DFT results

Calculations on an O vacancy near the interface of Si4O5N2 on Si(001) (3.4 Å into the amorphous Si4O5N2 from interface 2, at a site bonded to 2 Si) with HSE06 (remark: one site in one model) yield a net spin magnetic moment in charge state 0 of 0.00 Bohr magnetons and a smallest Si-Si interatomic distance across the vacant site (charge state 0) of 2.61 Å.
With HSE06, we obtain for SiO2/Si(111) interface with a nearby oxygen vacancy (a-SiO2 side, 3.8 Å from interface 2, site with 2 Si nearest neighbors) (remark: one site in one model) a net spin magnetic moment in charge state +2 of 0.00 Bohr magnetons and a smallest Si-Si interatomic distance across the vacant site (charge state +2) of 5.41 Å.